First-principles data

crystal	space group	case	method	result	measured
Hf2Hg	I4/mmm, tetragonal	-	Meep, on r²SCAN	extinction ratio of the wire-grid polariser at a wavelength of 365 nm 32.9 dB; pass-axis transmittance of the wire grid at 365 nm 66 %	-
α-hafnium diantimonide	-	no spin	r²SCAN+rVV10	ΔHf -0.50 eV per atom	-
Mn3Ni5	Cmmm, orthorhombic	-	r2SCAN	shear modulus G 95 GPa; modulus of elasticity in tension 241 GPa	-
AlHf3N2	P63/mmc	(10-10) surface	r2SCAN	E_vac − EF 3.41 eV	-
Ba2O9V3	P21, monoclinic	-	Meep, on r²SCAN with the gap of HSE06	extinction ratio of the wire-grid polariser at a wavelength of 365 nm 0.0 dB; pass-axis transmittance of the wire grid at 365 nm 96 %	-
C6Ca	P63/mmc, hexagonal	-	r2SCAN	atomic volume 10.3 Å3/atom	-
Magnéli phase tetravanadium heptoxide	-	-	HSE06	computed band gap 0.90 eV	band gap = 0.15 eV
langasite-type Ga5La3O14Sn	-	-	r²SCANh	electronic dielectric constant 3.64; min. optical phonon freq. (Γ point) -21 cm-1; highest zone-centre vibrational frequency including the LO shift 771 cm-1	-
La4Sb2Te	I4/mmm, tetragonal	-	r²SCAN+rVV10	ratio of the second-largest to the largest principal plasma energy 1; integrated solar absorptance A_sol of an optically flat surface 58 %; visible light transmittance of a film 10 nm thick 43 %; plasmonic quality factor −ε1/ε2 at 633 nm 0.00; optical reflectance for 633 nm light 35 %; polarised reflectance contrast ΔR at 633 nm 2 points	-
fluorite calcium fluoride	-	-	HSE06	computed direct band gap 9.72 eV	smallest direct gap = 11.7 eV (fluorite, single crystal, Γ15-Γ1 interband transition, above exciton peak, reflection spectra)
MnTi2S6	C2/m	-	r²SCAN+rVV10, harmonic	lowest zone-centre optical mode frequency calculated with r2SCAN (negative if imaginary) 93 cm-1; r2SCAN frequency of the highest-lying Γ phonon before the LO-TO correction 375 cm-1; min. cell-doubling phonon freq. (r2SCAN, imaginary as negative) 22 cm-1; wavenumber of the largest imaginary mode at the r²SCAN level (written as negative, 0 if absent) 0 cm-1; upper limit of the r2SCAN phonon spectrum 389 cm-1; phonon DOS centroid (r2SCAN) 235 cm-1	-
ordered Cu2Se2.5S0.5	Pmmn, orthorhombic	-	r2SCAN	mass per unit volume 5.86 g cm⁻³; ΔE vs. competing phases 71 meV per atom; cohesive energy per atom 3.23 eV per atom; DOS at the Fermi level 0.64 per eV per atom	-